{"formula": "chalcopyrite AgInS2", "sg": "I-42d", "xc": "PET-MAD-S 1.6 (machine-learned potential)", "E_f [eV per atom]": -0.59}
{"formula": "TiRu2NiSi2", "sg": "No. 99", "xc": "PBEsol+DMFT", "max. long-lived d moment (PM state) [μB]": 0.147, "maximum instantaneous local moment of a d shell [μB]": 1.581, "quasiparticle mass renormalisation": 1.187}